At the DFT-PBEsol level, 1T-palladium ditelluride (+0.8% biaxial strain in the (0001) plane) (remark: without LO-TO splitting) shows a top zone-centre optical mode of 181 cm⁻¹.
According to EAM (force field), L10 AuCu [P4/mmm] (+1.5% biaxial strain in the (001) plane) (remark: without LO-TO splitting) has a top zone-centre optical mode of 198 cm⁻¹.